Simulation summary

Sr2HfSiO6 [Fm-3m] / LDA / theoretical E_g: 4.2 eV
LuOI [P4/nmm] / r²SCAN / theoretical E_g: 3.6 eV
Co3S4 [Fd-3m], +2.25% biaxial strain in the (001) plane, other dimensions held / PBEsol / theoretical E_g: 0.0 eV
Sn2PtS3Se3 [Cm] / HSE06@PBE / theoretical E_g: 1.6 eV
Ga2AlPAs2 [I-4m2], biaxially strained by -3.6% in the (100) plane / GW (G0W0@PBE) / theoretical E_g: 1.2 eV
SiGeN2O [Cc], uniaxial [100] strain of +2% / r²SCAN / theoretical E_g: 4.0 eV
ordered CuIn0.5Ga0.5O2 [P-3m1], biaxially strained by +2.4% in the (10-10) plane / PBE+D3(BJ) / theoretical E_g: 0.0 eV
ZrS2, sheet / rSCAN / theoretical E_g: 1.6 eV
SrTi2PbO6 [P4/mmm], pressure: 2 GPa / LDA / theoretical E_g: 1.9 eV [measured: Pb0.5Sr0.5TiO3 (alloy): optical gap 3.55 eV (film)]
WN2 [Fd-3m] / PBEsol / theoretical E_g: 0.7 eV
ZrSi5N8 [F-43m] / HSE06@PBE / theoretical E_g: 4.5 eV
ordered Ge0.5Si0.5O2 [P321], biaxially strained by -0.8% in the (0001) plane / PBE / theoretical E_g: 3.5 eV
TiV3O8 [C2/m] / LDA / theoretical E_g: 0.0 eV
InBN2 [R3m], pressure: 4 GPa / HSE06@PBE / theoretical E_g: 1.8 eV
Fe7Co4Mn3 [P4/mmm] / WC / theoretical E_g: 0.0 eV
HfWFe2 [Pmmm], keeping the HfWRu2 lattice / LAK / theoretical E_g: 0.0 eV
La2TiN2S2 [P-6m2] / r²SCAN (remark: doubtful: the gap is so narrow that the bands may be crossed or inverted) / theoretical E_g: 0.0 eV
ordered In0.25Ga0.75Se0.75S0.25 [P3m1], shear strain of +1.5% between the [11-20] and [0001] directions / PBE0@PBE / theoretical E_g: 2.0 eV
stannite Cu2HgSiTe4 [I-42m] / AM05 (remark: doubtful: the gap is so narrow that the bands may be crossed or inverted) / theoretical E_g: 0.1 eV
InB7N8 [Pmm2] / LDA / theoretical E_g: 0.0 eV
Hf2ZrSiO8 [Pmm2], keeping the Hf2ZrTiO8 lattice / PBE / theoretical E_g: 1.4 eV
Al2GeSiO7 [Cm] / GW (G0W0@PBE) / theoretical E_g: 6.5 eV
tetragonal HfO2, biaxially strained by -3% in the (110) plane / HSE06@PBE / theoretical E_g: 6.3 eV [measured: unstrained HfO2 (phase not stated): band gap 5.68 eV (approximate value)]
La2FeAlO6 [Fm-3m], pressure: 5 GPa / HSE06 (remark: doubtful: the step to a band edge, which was taken from another method's bands, may not hold here) / theoretical E_g: 0.4 eV